formula	space group	system	theory	substitution energy [eV]
trigonal Al3PSb2	P3m1	Si substitutional on P (site 2 of 2), 1 in 8	DFT-HSE06	2.04